Compound, Symmetry, System, Theory, Remark, "S (300 K, doping 1e+18 cm⁻³) [μV/K]", "S (300 K, doping 1e+19 cm⁻³) [μV/K]", "S (300 K, doping 1e+20 cm⁻³) [μV/K]", "S (300 K, doping 1e+21 cm⁻³) [μV/K]"
monoclinic rubidium tantalate, #12, hole carriers, r²SCAN + SOC, "The holes are so heavy that they may hop rather than move in bands, which the calculation assumes", 737, 539, 340, 136
Ca1 Mg2 Sn2 Sr1, #156, hole carriers, HSE06 + SOC, -, -24, -24, -20, 19
As2 Ba1 Ca2 O8, #148, hole carriers, HSE06 + SOC, "The holes are so heavy that they may hop rather than move in bands, which the calculation assumes", 798, 600, 403, 211
Ag2HfF6, P-62m, holes, HSE06 + SOC, "The holes are so heavy that they may hop rather than move in bands, which the calculation assumes", 756, 557, 360, 174